Calculated properties

formula, system, theory, remark, defect level (+2/+1) above EV of 4H-SiC [eV], defect level (+1/0) above EV of 4H-SiC [eV], defect level (0/-1) above EV of 4H-SiC [eV], defect level (-1/-2) above EV of 4H-SiC [eV]
"C-site vacancy close to the SiO₂/4H-SiC interface, model 3 with SiO₂ on both polar faces", "site bound to 4 Si in 4H-SiC, 3.8 Å from interface 1, where its (0001) silicon face meets SiO₂", r2SCAN meta-GGA, one site in one model; the same calculation in HSE06 missed its lab check, 0.86, 1.14, 2.20, 2.35